[HSE] N-decorated O vacancy near the SiO2/Si(001) interface in model 3, 5.6 Å into the amorphous SiO2 from interface 1 (remark: one site in one model; this method missed its lab check): one third of the trace of the 14N hyperfine tensor A, atom with the most spin, charge state 0 = 27.4 MHz
[LAK with a full core hole on r²SCAN geometries] amorphous InGaZnO4 of low density (5.24 g/cm³), O atom (neighbours Ga at 1.92 Å (which has 4 O), In at 2.16 Å (4 O), In at 2.37 Å (6 O), Zn at 2.37 Å (4 O); 2.19 Å from the defect) at an O vacancy (charge +2; the missing O was bonded to 1 In and 2 Ga; nearest metals Ga at 1.9 Å, Ga at 2.0 Å, In at 2.6 Å, In at 3.0 Å and Zn at 3.5 Å), 1 eV broadening, energy scale calibrated to ZnO's measured peak (remark: not checked against measurements; a learned potential made the glass): O K-edge absorption intensity at the top of peak 1 of 2 (as a cross section) = 1.17 Mb, O K-edge absorption cross section at the 2nd of 2 peaks = 0.51 Mb
[ωB97M-V/SMD//B3LYP-D4] third transition state in the aqueous cleavage of the Si-O bond of SiF3-OSn(OH)3 (a cluster model of a silicate of Sn) by HF, 3 further explicit waters, etchant at 1 mol/L, associative path; at this point: Si-O forms: Si-O Wiberg bond order (bond to the leaving group) = 0.58, IAO-derived charge of the silicon center = 2.06 e, IAO-derived partial atomic charge on the O being displaced = -0.83 e, Si-O Wiberg bond order (forming bond) = 0.05
[r²SCAN+rVV10//rev-vdW-DF2] the reaction CO2* → CO* + O* on Ru(10-15) precovered with 8.9 O per nm², 1.35 nm² cell (remark: not checked against measurements; the layer rearranges into a higher form than its reference, and a lower one may exist; the search may have missed a lower arrangement of the layer): ΔE of reaction with adsorbates at infinite separation = 0.09 eV
[r²SCAN+rVV10] α-cristobalite SiO2(101) surface with 4.9 single silanol groups per nm², loss peak (mostly the O-H stretch of hydrogen-bonded OH bonded to Si; the higher in wavenumber of 2 such) in the infrared difference spectrum (after less before, reacting groups only, field normal to the surface, 20 cm-1 line width) of the step Ge-O-H* + Hf(NMe2)4 → Ge-O-Hf(NMe2)3* + HNMe2 (earlier: GeCl4 binds at O-H and loses Cl as HCl, then H2O replaces the grafted group's Cl with OH, releasing HCl (three times)), 1.6 nm² cell (remark: such values missed their lab check in r2SCAN+rVV10; the product may have lower forms): harmonic frequency = 3620 cm-1
[HSE06 on r²SCAN geometries] amorphous indium zinc oxide with an atomic In:Zn ratio of 5:1, O atom (bonded to 3 In and 1 Zn at 2.02 to 2.32 Å), defect-free, quenched sample 5 (remark: such values missed their lab check; a learned potential made the glass): oxygen-17 quadrupolar coupling C_Q = -1.84 MHz
[r²SCAN+rVV10] clean Co(0001) surface, band of the S-C stretch of CH2 bonded to C and S (one mode per cell) at the reacting site after the step EtSH → SEt* + H* (EtSH dissociates at a bond to H), 0.8 nm² cell (remark: the product may have lower forms): average length of the stretching bonds = 1.850 Å, Cartesian interatomic force constant along the bond = 7.3 eV/Å²
[ωB97M-V with measured sublimation enthalpies and rev-vdW-DF2's formation energy of the solid] the reaction MoBr4(g) + 3 SiH3Cl(g) → MoSi2(s) + SiBr4(g) + 3 H2(g) + 3 HCl(g) (remark: this method missed its lab check): reaction enthalpy at 298 K = -2.71 eV
[r²SCAN] amorphous indium zinc oxide with an atomic In:Zn ratio of 1:1, In atom (bonded to 5 O; 3.93 Å from the defect) at interstitial H (charge -1; as H on metal; nearest metals Zn at 1.6 Å, In at 2.0 Å, In at 2.7 Å, Zn at 2.7 Å and Zn at 2.8 Å) (remark: such values missed their lab check, which had only other elements; a learned potential made the glass; usually not the lowest form at this charge; includes a lasting rearrangement of the glass; the sign means little, as η is near 1): ¹¹⁵In NQCC (C_Q) = 183 MHz, EFG asymmetry parameter η = 0.93
[PBEsol ΔSCF on r²SCAN+rVV10 geometries] (100)-oriented Si0.5Ge0.5 with a bare surface (tilted dimers, p(2×2) superstructure), Cl atom (bonded to Ta; Cl-Ta 2.31 Å; one of 3 alike) of intact adsorbed TaCl5, coverage 0.82 per nm² (remark: not checked against measurements; one random arrangement of the alloy; partly dissociated, with a bond stretched by over 18%; less sure, as electrons probably drifted into a level that the hole pulls down): ΔBE Cl 2p3/2 vs. gaseous TaCl5 reference averaged over 5 Cl atoms bonded to Ta = -1.95 eV
[vdW-DF2] Si2Cl6 adsorbate on the clean (111) surface of platinum, coverage 0.94 per nm², reacted: split into SiCl3 (on Pt), SiCl2 (on Pt) and Cl (on Pt), 1 Si-Si and 1 Si-Cl bonds opened (remark: the same calculation in r2SCAN+rVV10 missed its lab check; other products may be lower): ΔE_ads, reactive, from the gas phase (exothermic < 0) = -2.56 eV
[r²SCAN+rVV10 with HSE06 band edges] alpha-As2Se3, Ni in an interstitial position, in the growth that favours it most, with chemical potentials relative to the elements of -0.76 eV for Ni (remark: a lower state may be missing; not checked against measurements): defect formation energy at the valence band maximum (q = +3) = -0.01 eV, defect formation energy at the valence band maximum (q = +2) = -0.24 eV, defect formation energy at the valence band maximum (q = +1) = 0.27 eV, defect formation energy at the valence band maximum (q = 0) = 1.00 eV, defect formation energy at the valence band maximum (q = -1) = 2.80 eV, defect formation energy at the valence band maximum (q = -2) = 4.58 eV
[r²SCAN+rVV10] β-Si3N4(0001) with 6.0 NH2 and 6.0 NH per nm², band of the N-H stretch of weakly hydrogen-bonded NH bonded to Ru and Si (one mode per cell) at the reacting site after the step N-H* + Ru(EtCp)(dmpd) → N-Ru(EtCp)* + Hdmpd (dmpd = 2,4-dimethylpentadienyl), 1.5 nm² cell (remark: such values missed their lab check in r2SCAN+rVV10; the product may have lower forms; rough for a hydrogen-bonded group): anharmonic wavenumber estimated from a Morse potential = 3362 cm-1
[GGA-PBEsol] Na/Ta co-doped CaTiO3 perovskite (1 Na replacing Ca and 1 Ta replacing Ti per 8 f.u.), one quasi-random cell, stress-free, space group P1 (remark: not checked against measurements): lowest non-acoustic phonon frequency at the gamma point (40-atom cell, LO-TO splitting omitted) = 50 cm-1, highest optical phonon frequency at q = 0 (40-atom cell, no non-analytical correction) = 845 cm-1
[r²SCAN+rVV10 with HSE06 band edges] Al2SbAs (P-4m2, tetragonal), Sc replacing Al, an ordered alloy, in the growth that favours it most, with chemical potentials relative to the elements of -2.02 eV for Sc and 0 eV for Al (remark: not checked against measurements): defect formation energy at the valence band maximum (q = 0) = 1.51 eV, defect formation energy at the valence band maximum (q = -1) = 3.26 eV, defect formation energy E^f for a mid-gap Fermi level = 1.51 eV
[G0W0@ωB97X-D3(BJ)//ωB97X-D3(BJ)] gaseous SiH2(NMe3), name: dihydrido(trimethylamine)silicon: electron binding energy of occupied level 7, numbered downward from the highest with degenerate levels taken together = 15.1 eV, electron binding energy of occupied level 8, numbered downward from the highest with degenerate levels taken together = 17.0 eV, electron binding energy of occupied level 9, numbered downward from the highest with degenerate levels taken together = 18.1 eV
[transition-state theory on r²SCAN+rVV10 with PBEsol's prefactor] single indium adatom at an A-type step, with its square microfacet, on Pd(111) (remark: this method missed its lab check on barriers; the slab's magnetism may be an artefact): step-edge diffusion hop rate per path along the lower side of the step at 25 °C = 1.4e+07 s⁻¹, step-edge diffusion hop rate per path along the lower side of the step at 100 °C = 1.6e+08 s⁻¹, step-edge diffusion hop rate per path along the lower side of the step at 250 °C = 2.7e+09 s⁻¹, step-edge diffusion hop rate per path along the lower side of the step at 400 °C = 1.3e+10 s⁻¹
[r²SCAN+rVV10] single Nb atom on S-deficient freestanding monolayer 1T-PtS2, with a closest pair of S atoms removed from the top and bottom surfaces, where it lands, in a periodic sheet of 46 atoms: highest occupied level relative to vacuum on the atom side = -5.40 eV, LUMO level, with the atom-side vacuum level as zero = -4.85 eV
[harmonic transition-state theory on rev-vdW-DF2] HCOOH* → HCO* + OH* on CO-precovered Mo(321) (9.0 CO/nm²), 1.11 nm² cell (remark: this method missed its lab check on clean surfaces' barriers; the surface itself rearranges; the layer has a lower arrangement that the search missed; the barrier may be too high, as the path starts above the reactants' lowest state; the layer rearranges into a higher form than its reference, and a lower one may exist; the search may have missed a lower arrangement of the layer): log10 kf(200 °C) in s⁻¹ = 7.9, log10 kf(300 °C) in s⁻¹ = 8.7, log10 kf(400 °C) in s⁻¹ = 9.3
[transition-state theory on rev-vdW-DF2//r²SCAN+rVV10] chlorinated α-Al2O3(0001) (terminal Cl density 5.1 nm⁻², bridging OH density 5.1 nm⁻²), reaction O-H* + SiH2Cl2 → O-SiH2Cl* + HCl (first ligand exchange), 1.37 nm² cell (remark: r2SCAN+rVV10 missed its lab check on barriers): log10 reaction rate (s⁻¹ per free site, from the gas, 1 Torr, 100 °C) = -23.7, log10 reaction rate (s⁻¹ per free site, from the gas, 1 Torr, 200 °C) = -18.7, log10 reaction rate (s⁻¹ per free site, from the gas, 1 Torr, 300 °C) = -15.4, log10 reaction rate (s⁻¹ per free site, from the gas, 1 Torr, 400 °C) = -13.0, lg(k/s⁻¹) for passage over the barrier from the adsorbed state at 100 °C = -14.8, lg(k/s⁻¹) for passage over the barrier from the adsorbed state at 200 °C = -9.3
[r²SCAN+rVV10] pristine MgO(100), band of the antisymmetric C-H stretch of CH3 bonded to Si (4 modes per cell) at the reacting site after the step SiMe3(NMe2) → SiMe3* + NMe2*, 1.4 nm² cell (remark: the product may have lower forms): average length of the stretching bonds = 1.094 Å, Cartesian interatomic force constant along the bond = 30.0 eV/Å²
[PBE0-D3(BJ)/SMD//B3LYP-D4 with no outer waters] the aqueous conversion of [Zr(C3H7NO2)(OH)4(H2O)] (distorted octahedral, singlet, ligand bound by 1 carboxyl O, protonated at amine N) to [Zr(C3H6NO2)(OH)3(H2O)2] (capped octahedral, singlet, ligand bound by 1 amine N and 1 carboxyl O), balanced by liquid water; ligand, in any protonation state: β-alaninate (remark: not checked against measurements): Gibbs energy change under standard-state conditions at 25 °C = 19.9 kJ/mol
[r²SCAN + Landauer transport] W-doped Σ7 (321)[-111] symmetric tilt grain boundary of fcc Ir, substituting for Ir, 3.62 solute atoms per nm² (remark: this method missed its lab check on pure metals' clean boundaries; the solute hardly binds there; the solute's site lies off the boundary plane; may not be converged): impurity-induced excess boundary resistance (resistance × area) = 0.201 fΩ m², specific resistance (resistance × area) = 0.956 fΩ m², mean electron reflection probability = 65.7 %, area-normalised Landauer conductance, G/A = 0.6870 ×10¹⁵ S/m²
[r²SCAN+rVV10] Ho-doped m-HfO2 (P21/c), 12.5 cat% Ho, with 3.12% compensating O vacancies, stress-free, one quasi-random Hf28Ho4O62 cell (remark: not checked against measurements): ε∞ (mean) = 4.47